Crystal & Space group & Method & Formation energy from the elements [eV atom⁻¹] \\
\hline
Ni$_3$Ca$_2$ & #212 & r2SCAN & 0.12 \\
Fe$_2$Zn$_3$Ba$_4$Si$_3$O$_{16}$ & #1 & HSE06 & -2.52 \\
SnAlFe$_2$ & #123 & r2SCAN & 0.13 \\
In2AlN2 & P42/mmc & r2SCAN & -0.34 \\